DFT results

crystal	symmetry	functional	result
monoclinic Zr<sub>2</sub>Pt<sub>2</sub>SnGe	Pm, No. 6	r²SCAN	volume 20.6 Å³ per atom
cubic Nb<sub>6</sub>InSb	Pm-3, No. 200	r²SCAN	first-neighbor distance r(Nb–Nb) 2.61 Å; closest Nb–Sb contact distance 2.95 Å; closest Nb–In contact distance 2.97 Å
CsTl2TiI6	#1	r2SCAN+U+rVV10	saturation magnetic polarisation J<sub>s</sub> 0.027 T
tetragonal ZnNi<sub>2</sub>O<sub>4</sub>	I4<sub>1</sub>/amd, No. 141	HSE06	highest Ni on-site moment magnitude within atom-centered spheres 0.88 μ_B
Ti<sub>3</sub>AlCN MAX phase	P-3m1, No. 164	r²SCAN	volume 12.3 Å³ per atom
Y2CrAlC	P4/mmm	r2SCAN + spin-orbit coupling	magnetic anisotropy constant K -0.30 MJ/m³; magnetic anisotropy ΔE -0.18 meV per magnetic atom
SrCa2Au4	Immm	r²SCAN	L* value 76; a* (CIELAB colour) -1; CIE b* 2; metric chroma C*<sub>ab</sub> 2
pyrochlore indium pyrosilicate	-	r²SCAN	conduction-band density-of-states effective mass 0.31 mₑ; effective density of states for electrons at T = 300 K 4.3e+18 per cm³; energy offset of the second conduction band from the first 2.86 eV; hole effective mass m<sub>p</sub>* 3.3 mₑ; hole density-of-states effective mass 11 mₑ; effective DOS N<sub>v</sub> (T = 300 K) 9.2e+20 per cm³